compound & space group & functional & remark & result & expt. \\
\hline
Na3Ni2CoO6 & C2/m & r2SCAN+U & - & formation energy relative to the convex hull 34 meV/atom; ρ 4.79 g/cm³ & - \\
Rb2Nd(NO3)5·4H2O & Cc & DFT-r2SCAN & 4f levels left out & formation energy relative to the convex hull 4 meV/atom; ρ 2.71 g/cm³ & (RbNO3)2Nd(NO3)3(H2O)4 (phase not stated): density = 2.56 g/cm³ \\
La2RhCuZn4 & Amm2 & DFT-r2SCAN & - & average QTAIM charge of La 1.36 e; average QTAIM charge of Rh -1.10 e; average QTAIM charge of Cu -0.63 e; average QTAIM charge of Zn -0.25 e & - \\
Sc$_{5}$HfAl$_{2}$ & Pbam & DFT-r2SCAN & - & C$_{44}$ 62.8 GPa; C$_{55}$ 64.6 GPa; C$_{66}$ 36.2 GPa & - \\
CoS2 & Pnnm & DFT-r2SCAN & - & first-neighbor distance r(S–S) 2.12 Å; closest Co–S contact distance 2.28 Å & - \\
MnSc2TiO6 & R3 & r2SCAN+U shifted to the HSE06 gap & - & long-wavelength index of refraction 2.13; ε$_{∞}$ 4.54; optical constant n at 589 nm 2.20; double refraction at long wavelengths 0.060; Δn at 589 nm 0.064; V$_{d}$ 21 & - \\
SrCo(SO4)2 & R-3 & DFT-HSE06 & - & largest absolute integrated magnetization in any Co atomic sphere 2.67 μB & - \\
V$_{3}$P$_{6}$O$_{20}$ & C222$_{1}$ & r2SCAN+U & - & magnetization 0.14 T & - \\